formula	system	functional	remark	result
single gas-phase pair of neutral Si and Ru atoms	lowest-energy electronic solution found, vs. two non-interacting atoms	scalar-relativistic r2SCAN	not checked against measurements	interaction energy (0.2 Å apart) 11115.4 eV; interaction energy (0.25 Å apart) 6807.6 eV; interaction energy (0.3 Å apart) 4463.9 eV; interaction energy (0.35 Å apart) 3102.9 eV; interaction energy (0.4 Å apart) 2220.1 eV; interaction energy (0.45 Å apart) 1588.8 eV
single gas-phase pair of neutral Cr and Se atoms	lowest-energy electronic solution found, vs. two non-interacting atoms	scalar-relativistic PBE0	not checked against measurements	interaction energy (0.25 Å apart) 8636.8 eV; interaction energy (0.3 Å apart) 5635.4 eV; interaction energy (0.35 Å apart) 3897.4 eV; interaction energy (0.4 Å apart) 2658.7 eV; interaction energy (0.45 Å apart) 1849.5 eV; interaction energy (0.5 Å apart) 1327.2 eV
single gas-phase pair of neutral Ge and Tl atoms	lowest-energy electronic solution found, vs. two non-interacting atoms	scalar-relativistic ωB97M-V	not checked against measurements	interaction energy (0.35 Å apart) 8949.0 eV; interaction energy (0.4 Å apart) 6165.2 eV; interaction energy (0.45 Å apart) 4361.2 eV; interaction energy (0.5 Å apart) 3116.0 eV; interaction energy (0.6 Å apart) 1645.0 eV; interaction energy (0.7 Å apart) 935.5 eV
single gas-phase pair of neutral Cl and Tl atoms	lowest-energy electronic solution found, vs. two non-interacting atoms	scalar-relativistic Hartree-Fock	not checked against measurements; lacks spin-orbit coupling, which matters here	interaction energy (1.6 Å apart) 12.48 eV; interaction energy (1.8 Å apart) 3.492 eV; interaction energy (2 Å apart) -0.671 eV; interaction energy (2.2 Å apart) -2.459 eV
isolated neutral Tl–Tl atom pair	lowest-energy electronic solution found, vs. two non-interacting atoms	scalar-relativistic r2SCAN	not checked against measurements	interaction energy (0.45 Å apart) 8453.0 eV; interaction energy (0.5 Å apart) 5911.8 eV; interaction energy (0.6 Å apart) 3150.3 eV; interaction energy (0.7 Å apart) 1803.3 eV; interaction energy (0.8 Å apart) 1072.0 eV; interaction energy (0.9 Å apart) 658.9 eV
single gas-phase pair of neutral Ar and Br atoms	lowest-energy electronic solution found, vs. two non-interacting atoms	scalar-relativistic Hartree-Fock	not checked against measurements	interaction energy (1.1 Å apart) 86.18 eV; interaction energy (1.2 Å apart) 58.07 eV; interaction energy (1.3 Å apart) 39.78 eV; interaction energy (1.4 Å apart) 27.98 eV; interaction energy (1.5 Å apart) 20.39 eV; interaction energy (1.6 Å apart) 15.28 eV
single gas-phase pair of neutral Ti and Nb atoms	lowest-energy electronic solution found, vs. two non-interacting atoms	scalar-relativistic PBE0	not checked against measurements	interaction energy (2 Å apart) -2.102 eV
single gas-phase pair of neutral Ar and Ba atoms	lowest-energy electronic solution found, vs. two non-interacting atoms	scalar-relativistic Hartree-Fock	not checked against measurements	interaction energy (0.25 Å apart) 10286.3 eV; interaction energy (0.3 Å apart) 6717.5 eV; interaction energy (0.35 Å apart) 4532.9 eV; interaction energy (0.4 Å apart) 3193.3 eV; interaction energy (0.45 Å apart) 2332.4 eV; interaction energy (0.5 Å apart) 1750.1 eV
an isolated pair of neutral Rh and Re atoms	lowest electronic state found, relative to the separate atoms	scalar-relativistic MP2	not checked against measurements	interaction energy (0.4 Å apart) 7629.7 eV
single gas-phase pair of neutral Be and Br atoms	lowest-energy electronic solution found, vs. two non-interacting atoms	scalar-relativistic CCSD(T)	not checked against measurements	interaction energy (0.8 Å apart) 77.32 eV; interaction energy (0.9 Å apart) 51.17 eV; interaction energy (1 Å apart) 33.34 eV; interaction energy (1.1 Å apart) 20.86 eV; interaction energy (1.2 Å apart) 12.21 eV; interaction energy (1.3 Å apart) 6.354 eV
an isolated pair of neutral Be and Y atoms	lowest electronic state found, relative to the separate atoms	scalar-relativistic LDA	not checked against measurements	interaction energy (0.35 Å apart) 974.6 eV; interaction energy (0.4 Å apart) 697.1 eV; interaction energy (0.45 Å apart) 507.5 eV; interaction energy (0.5 Å apart) 377.2 eV; interaction energy (0.6 Å apart) 221.8 eV; interaction energy (0.7 Å apart) 139.1 eV
single gas-phase pair of neutral C and Sr atoms	lowest-energy electronic solution found, vs. two non-interacting atoms	scalar-relativistic PBE0	not checked against measurements	interaction energy (1.5 Å apart) 2.902 eV; interaction energy (1.6 Å apart) 1.407 eV; interaction energy (1.8 Å apart) -0.284 eV; interaction energy (2 Å apart) -1.478 eV
single gas-phase pair of neutral Kr and Rb atoms	lowest-energy electronic solution found, vs. two non-interacting atoms	scalar-relativistic CCSD(T)	not checked against measurements	interaction energy (0.7 Å apart) 677.8 eV; interaction energy (0.8 Å apart) 426.6 eV; interaction energy (0.9 Å apart) 284.3 eV; interaction energy (1 Å apart) 195.1 eV; interaction energy (1.1 Å apart) 136.0 eV; interaction energy (1.2 Å apart) 96.53 eV
single gas-phase pair of neutral Cl and Ta atoms	lowest-energy electronic solution found, vs. two non-interacting atoms	scalar-relativistic CCSD(T)	not checked against measurements; lacks spin-orbit coupling, which matters here	interaction energy (1.6 Å apart) 5.631 eV
single gas-phase pair of neutral Sb and Te atoms	lowest-energy electronic solution found, vs. two non-interacting atoms	scalar-relativistic MP2	not checked against measurements	interaction energy (1.5 Å apart) 38.63 eV; interaction energy (1.6 Å apart) 25.40 eV; interaction energy (1.8 Å apart) 9.691 eV; interaction energy (2 Å apart) 2.139 eV; interaction energy (2.2 Å apart) -1.159 eV; interaction energy (2.4 Å apart) -2.344 eV
single gas-phase pair of neutral Na and Pd atoms	lowest-energy electronic solution found, vs. two non-interacting atoms	scalar-relativistic MP2	not checked against measurements; less sure, as one determinant describes the pair poorly	interaction energy (0.7 Å apart) 332.5 eV
an isolated pair of neutral Se and Pt atoms	lowest electronic state found, relative to the separate atoms	scalar-relativistic Hartree-Fock	not checked against measurements; lacks spin-orbit coupling, which matters here	interaction energy (1.8 Å apart) 2.430 eV; interaction energy (2 Å apart) -0.410 eV
single gas-phase pair of neutral Se and Zr atoms	lowest-energy electronic solution found, vs. two non-interacting atoms	scalar-relativistic ωB97M-V	not checked against measurements	interaction energy (2.2 Å apart) -4.562 eV
an isolated pair of neutral Mg and Ta atoms	lowest electronic state found, relative to the separate atoms	scalar-relativistic PBE0	not checked against measurements; lacks spin-orbit coupling, which matters here	interaction energy (2.6 Å apart) -0.378 eV
single gas-phase pair of neutral H and Co atoms	lowest-energy electronic solution found, vs. two non-interacting atoms	scalar-relativistic CCSD(T)	not checked against measurements	interaction energy (0.6 Å apart) 31.42 eV; interaction energy (0.7 Å apart) 17.29 eV; interaction energy (0.8 Å apart) 9.339 eV; interaction energy (0.9 Å apart) 4.950 eV; interaction energy (1 Å apart) 1.882 eV; interaction energy (1.2 Å apart) -0.944 eV
single gas-phase pair of neutral Fe and Cu atoms	lowest-energy electronic solution found, vs. two non-interacting atoms	scalar-relativistic Hartree-Fock	not checked against measurements	interaction energy (0.25 Å apart) 8052.0 eV; interaction energy (0.3 Å apart) 5210.3 eV; interaction energy (0.35 Å apart) 3559.3 eV; interaction energy (0.4 Å apart) 2484.0 eV; interaction energy (0.45 Å apart) 1699.5 eV; interaction energy (0.5 Å apart) 1185.6 eV
single gas-phase pair of neutral Ni and Cu atoms	lowest-energy electronic solution found, vs. two non-interacting atoms	scalar-relativistic r2SCAN	not checked against measurements	interaction energy (1.2 Å apart) 29.15 eV; interaction energy (1.3 Å apart) 17.09 eV; interaction energy (1.4 Å apart) 9.611 eV; interaction energy (1.5 Å apart) 4.977 eV; interaction energy (1.6 Å apart) 2.096 eV; interaction energy (1.8 Å apart) -0.769 eV
single gas-phase pair of neutral S and Ta atoms	lowest-energy electronic solution found, vs. two non-interacting atoms	scalar-relativistic ωB97M-V	not checked against measurements	interaction energy (0.6 Å apart) 877.8 eV; interaction energy (0.7 Å apart) 517.0 eV; interaction energy (0.8 Å apart) 318.5 eV
single gas-phase pair of neutral S and Co atoms	lowest-energy electronic solution found, vs. two non-interacting atoms	scalar-relativistic CCSD(T)	not checked against measurements; less sure, as one determinant describes the pair poorly	interaction energy (0.35 Å apart) 2294.0 eV; interaction energy (1.8 Å apart) -2.722 eV